Computed values

elemental silicon, C_{Si}-F_{i} associate, q = 0, S = 1/2, approximate Cs symmetry / HSE (remark: this charge is never the stable one; probably depends on the cell's size) / total spin population on the C atoms: 0.03 electrons / total spin population on the F atoms: 0.02 electrons / total spin population on the Si atoms: 0.95 electrons
missing O atom with H added, near the boundary of amorphous HfO2 on amorphous InGa3Zn2O8, distance from interface 1 into the amorphous HfO2: 2.0 Å / HSE (remark: one site in one model; shallow levels aren't counted; the passivant doesn't stay bonded at the defect; includes a wider rearrangement of the stack) / most stable charge state over the full E_F range of the a-InGa3Zn2O8 bandgap: 3 e
heavily Ga-doped 4H-SiC (P6_3mc) with 2.78% substitution on the Si sublattice (1.3×10²¹ cm⁻³), ordered array of neutral impurities on hexagonal (h) sites, 4 nearest-neighbor C, pure host's r2SCAN lattice, local symmetry 3m, spin-orbit coupling neglected / LAK on r2SCAN geometries (remark: the same calculation in HSE06 missed its lab check; another form is close in energy, and other methods may prefer it) / calculated shift in bandgap energy from the undoped to the doped crystal (host-like band edges): -0.078 eV
elementary step AlHI* → AlH* + I* at the Al/Ir-terminated (110) surface of IrAl / rev-vdW-DF2 (remark: the barrier may be far too high, as the path may not begin at the reactant's lowest pose; DFT didn't follow the whole path; the saddle is mainly another motion than the bond's breaking) / length of the breaking Al-I bond in the transition state: 2.75 Å / ν_imag of the transition state (magnitude, slab frozen): 14 cm⁻¹ / net Bader charge of the adsorbate at the transition state: 0.80 e / ZPE(TS) − ZPE(reactant state): -0.01 eV
the gas-phase dissociation WO2Me2⁺ → WO2Me + CH3⁺ / ωB97M-V//ωB97X-D3(BJ) (remark: not checked against measurements) / E_diss at 0 K: 2.69 eV
aqueous conversion of [Ti(C7H5O2)(OH)3(H2O)2] (distorted octahedral, singlet, ligand bound by 1 carboxyl O) to [Ti(C7H5O2)(OH)3(H2O)] (octahedral, singlet, ligand bound by 2 carboxyl O), balanced by liquid water; ligand, in any protonation state: benzoate / ωB97M-V/SMD//B3LYP-D4 with no outer waters (remark: not checked against measurements) / standard Gibbs energy change (ΔG°, 25 °C): -8.1 kJ mol⁻¹
pair of neutral Al and Ca atoms in vacuum, for the lowest-energy unrestricted determinant found / scalar-relativistic r2SCAN / total spin squared ⟨S²⟩ at an interatomic distance of 1 Å: 3.81 / total spin squared ⟨S²⟩ at an interatomic distance of 1.1 Å: 3.81 / total spin squared ⟨S²⟩ at an interatomic distance of 1.2 Å: 0.90 / total spin squared ⟨S²⟩ at an interatomic distance of 1.3 Å: 0.80 / total spin squared ⟨S²⟩ at an interatomic distance of 1.4 Å: 0.79 / total spin squared ⟨S²⟩ at an interatomic distance of 1.5 Å: 0.79
Ti(C5H5)Cl3 as a crystalline solid, crystalline molecular solid, P21/m symmetry, primitive-cell Z = 2 / PBE0-D4//rev-vdW-DF2 (remark: the same calculation in rev-vdW-DF2 missed its lab check on differences between like compounds) / magnitude of the static lattice energy (vibrations neglected): 82.8 kJ mol⁻¹ / enthalpy of sublimation at 298 K: 77.2 kJ mol⁻¹ / static sublimation energy (D4 dispersion term only): 72.1 kJ mol⁻¹
SiN(CH3)2* dissociation to N(CH3)2* + Si* at the Si-terminated TaSi2(10-12) surface / r2SCAN+rVV10//rev-vdW-DF2 (remark: the same calculation in rev-vdW-DF2 missed its lab check) / transition-state energy relative to the adsorbed reactant: 0.91 eV
the aqueous cleavage of the Ge-F bond of Ge(OH)3-F by H2O2 (keeping its O-O bond), 3 further explicit waters, etchant at 1 mol/L, associative path / ωB97M-V/C-PCM//B3LYP-D4 (remark: this method missed its lab check; in ωB97M-V/SMD it lies below a neighboring minimum, so is no barrier from that side) / TS2 free energy referenced to the free reactants (H-transfer step, T = 25 °C): 25.9 kJ mol⁻¹
amorphous form of InGaZnO4, O atom (bonded to 2 Ga and 1 Zn; 3.91 Å from the defect) at interstitial H (charge -1; as a hydroxyl; nearest metals Ga at 2.5 Å, In at 2.7 Å, In at 2.9 Å, In at 2.9 Å and Zn at 3.0 Å) / r²SCAN (remark: not checked against measurements; a learned potential made the glass; it may ionize in a larger cell; metals trap two of the electrons, and in HSE06 such forms are almost never as stable as charge +1; includes a lasting rearrangement of the glass; without the cell's charged background, about 0.2 eV higher per unit of positive charge; with the core hole its sign may differ) / initial-state O 1s core-level binding energy shift relative to the O average in the defect-free film: 0.38 eV / initial-state ΔBE(O 1s) vs. the same atom without the defect: -0.02 eV
indium monophosphide, H_{P}, neutral, off-site H, vacancy–interstitial-like, defect concentration 1×10²⁰ cm⁻³, 300 K, RTA / r2SCAN + T-matrix and Boltzmann transport (remark: this method missed its lab check) / phonon frequency at 50% thermal conductivity accumulation: 0.76 THz / phonon mean free path at 50% cumulative thermal conductivity: 710 nm
amorphous oxide with a metal composition of In:Ga:Zn = 1:1:2, 10 O atoms (those within 4 Å of the defect) at interstitial H (charge -1; as H on metal; nearest metals Zn at 1.6 Å, Zn at 1.9 Å, Zn at 2.6 Å, Ga at 2.8 Å and Zn at 3.2 Å) / r²SCAN (remark: not checked against measurements; a learned potential made the glass; usually not the lowest form at this charge; without the cell's charged background, about 0.2 eV higher per unit of positive charge) / average defect-induced change in the initial-state O 1s binding energy of the same atoms: -0.10 eV
diamond-cubic Ge (Fd-3m), H on Ge's site, charge -3, H relaxed off the site, like an interstitial beside a vacancy, no free-carrier scattering, 1e20 defects/cm³ / PBEsol (partly with r2SCAN force constants) + T-matrix and Boltzmann transport (remark: the same calculation in r2SCAN missed its lab check on dopants that give free carriers; rough, as its electronic state depends on the k-points; the host's gap nearly or wholly closes in this functional; rough, as an atom is too loosely held to be harmonic; sensitive to a small gap between the defect's levels) / mean phonon relaxation rate due to defect scattering at 0.5 THz: 1.7 ns⁻¹ / mean phonon relaxation rate due to defect scattering at 1 THz: 140 ns⁻¹ / mean phonon relaxation rate due to defect scattering at 1.5 THz: 170 ns⁻¹ / mean phonon relaxation rate due to defect scattering at 2 THz: 110 ns⁻¹ / mean phonon relaxation rate due to defect scattering at 3 THz: 83 ns⁻¹ / mean phonon relaxation rate due to defect scattering at 4 THz: 160 ns⁻¹
Zn(C2H5)(ads) on Rh(111) / optB88-vdW//rev-vdW-DF2 (remark: the same calculation in rev-vdW-DF2 missed its lab check) / formation energy w.r.t. Zn(s) + CH4(g) + H2(g): 0.45 eV
(0001)-oriented α-Al2O3 with its surface hydroxylated to 15.3 bridging OH per nm², Cl atom (in BCl2; bonded to B; accepting an H bond from O; one of 2 alike) of the adsorbed product of the step O-H* + BCl3 → O-BCl2* + HCl, surface coverage 0.73 nm⁻² / r2SCAN+rVV10 (remark: the product may have lower forms) / r(Cl-B): 1.80 Å / accepted H-bond length (H···acceptor, O donor): 2.26 Å / perpendicular height above the outermost heavy atom of the adsorbate-free substrate: 2.6 Å